Computed values

We ran HSE06//r2SCAN+rVV10 on the removal of one surface atom as InCl3(g) on bixbyite-type In2O3(111) prehydroxylated with 3.4 OH/nm² in bridge sites, after uptake of 2.3 HCl/nm² (lateral cell area of 1.78 nm²) (remark: not checked against measurements; a rebuilt layer, which a real surface needn't reach; an upper bound) and found that its minimum removal energy over the sites sampled, any ligands coming from the surface is 4.84 eV.

When an In atom (neighbours O at 2.10, 2.13, 2.19, 2.22, 2.26 and 2.27 Å; nearest metal Zn at 3.06 Å; 4.82 Å from the defect) at an O vacancy (charge +1; the missing O was bonded to 3 In and 1 Ga; nearest metals Ga at 1.8 Å, In at 2.3 Å, In at 2.5 Å, In at 2.7 Å and Ga at 3.3 Å) in amorphous InGaZnO4 of low density (5.53 g/cm³) is calculated with HSE06 on r2SCAN geometries (remark: a learned potential made the glass; this form is never the stable one in HSE06), the s-like net spin within the atom's PAW radius is 0.003 electrons, the p-orbital spin population in the atom's PAW sphere is 0.003 electrons and the n_d↑ − n_d↓ in the atom's PAW sphere is 0.001 electrons.